monoclinic ZrO2, Al-Sc pair (Al_Zr–Sc_Zr), charge -1, spin 1/2, about C1 symmetry, nucleus: Zr with 7 O at 2.05 to 2.31 Å, 2.31 Å from the atom with the most spin; hybrid DFT (HSE06) (remark: this charge is never the stable one; the isotropic part lacks core polarization); ⁹¹Zr dipolar hyperfine term T (A∥ = a_iso + 2T) 0.59 MHz